At the DFT-PBEsol level, N transport along the (20-21)/[1-210] symmetric tilt grain boundary in hexagonal close-packed Ru (remark: the same calculation in r2SCAN missed its lab check) shows an E<sub>seg</sub> relative to the most stable bulk Ru site (negative = bound) of -1.32 eV.